Computed values

compound	symmetry	case	functional	remark	result
NiAg2Cu5	Cm	-	DFT-r2SCAN	-	DOS near E_F (about ±0.4 eV) 0.456 states/eV per atom
Hf5ZrN5	C2/m	-	AM05	-	DOS near E_F (about ±0.4 eV) 0.356 states/eV per atom
PdAl4Si	R-3m	Zn substituting for Al (4-fold site), 1 in 16	DFT-PBEsol	doubtful	DOS near E_F (about ±0.4 eV) 0.343 states/eV per atom
Ge2Si5C	P3m1	Si-site In (In_Si) (site 3 of 5), 1 in 20	vdW-DF-cx	-	DOS near E_F (about ±0.4 eV) 0.133 states/eV per atom
Ca3Mg3Pd5AuGa6	P31m	middle pair	DFT-HSE06	-	DOS near E_F (about ±0.4 eV) 0.336 states/eV per atom
MnCoNi6	C2/m	neutral H in an interstitial position (H_i), 32-atom cell	DFT-HSE06	-	DOS near E_F (about ±0.4 eV) 0.258 states/eV per atom; DOS spin polarization near E_F -20.01 %; maximum local spin moment 3.902 μ_B
LaRuIn	P31m	neutral antisite La on the Ru sublattice (La_Ru) (next to 3 In and 6 La), 27-atom cell	DFT-HSE06	-	DOS near E_F (about ±0.4 eV) 0.560 states/eV per atom
Sn6Ge9Si	Cm	neutral missing Sn atom (V_Sn) (site 1 of 6), 32-atom cell	TPSS	-	DOS near E_F (about ±0.4 eV) 0.213 states/eV per atom
HfFeAl5	P4/mmm	Mo substituting for Fe, 1 in 4	rev-vdW-DF2	-	DOS near E_F (about ±0.4 eV) 0.452 states/eV per atom
RuPd3Si2Ge2	Pm	-	DFT-r2SCAN	-	DOS near E_F (about ±0.4 eV) 0.286 states/eV per atom; ΔE_mix vs. Pm RuPd3Ge4 and Pm RuPd3Si4 23.23 meV atom⁻¹
GeSi9C2	Pmm2	neutral missing Si atom (V_Si) (site 9 of 9), 48-atom cell	DFT-HSE06	-	DOS near E_F (about ±0.4 eV) 0.075 states/eV per atom
PtPd3P	C2/m	Pt-site Ag (Ag_Pt), 1 in 6	DFT-PBEsol	-	DOS near E_F (about ±0.4 eV) 0.442 states/eV per atom
HfTiNi4	F-43m	neutral missing Ni atom (V_Ni), 24-atom cell	DFT (LDA)	-	DOS near E_F (about ±0.4 eV) 1.072 states/eV per atom
La2Pd2Au3	C2/m	neutral Pd-on-Au antisite (12-fold site), 28-atom cell	vdW-DF2	-	DOS near E_F (about ±0.4 eV) 0.485 states/eV per atom
Sc2ZrNiCu2Al3	Amm2	neutral antisite Sc on the Cu sublattice (Sc_Cu), 36-atom cell	DFT (LDA)	-	DOS near E_F (about ±0.4 eV) 0.726 states/eV per atom
Fe5Co3	R-3m	-	DFT-r2SCAN	-	DOS near E_F (about ±0.4 eV) 0.319 states/eV per atom; DOS spin polarization near E_F -15.07 %; maximum local spin moment 2.993 μ_B
BaGa4Al3	P4/mmm	Zn substituting for Al (8-fold site), 4.17% Zn	DFT-r2SCAN	-	DOS near E_F (about ±0.4 eV) 0.263 states/eV per atom
LuNbSi	P4/nmm	-	r2SCAN-L	-	DOS near E_F (about ±0.4 eV) 0.730 states/eV per atom
TiNb3C3	R3m	-	rev-vdW-DF2	-	DOS near E_F (about ±0.4 eV) 0.482 states/eV per atom
PtNi5Ga2	I4/mmm	Ga-site Pb (Pb_Ga), 1 in 8	DFT-PBEsol	-	DOS near E_F (about ±0.4 eV) 0.972 states/eV per atom; DOS spin polarization near E_F -25.78 %; net spin magnetization integrated over the cell 5.403 μ_B; maximum local spin moment 0.346 μ_B
VPt12Pd3	P4/mmm	Pt-site Au (Au_Pt) (site 3 of 5), 8.33% Au	DFT (LDA)	-	DOS near E_F (about ±0.4 eV) 1.333 states/eV per atom
BaHfAs2	P63/mmc	neutral Ba vacancy, 32-atom cell	BEEF-vdW	-	DOS near E_F (about ±0.4 eV) 0.272 states/eV per atom
Ti3RhCo4Ir4	P2/m	-	DFT-PBEsol	doubtful: two programs disagree under PBEsol	DOS near E_F (about ±0.4 eV) 1.031 states/eV per atom; DOS spin polarization near E_F -1.93 %; maximum local spin moment 0.168 μ_B
Heusler MnCo2Si	-	Co-site In (In_Co), 12.5% In	DFT-r2SCAN	-	DOS near E_F (about ±0.4 eV) 0.307 states/eV per atom; DOS spin polarization near E_F 34.04 %; net spin magnetization integrated over the cell 21.53 μ_B; maximum local spin moment 3.391 μ_B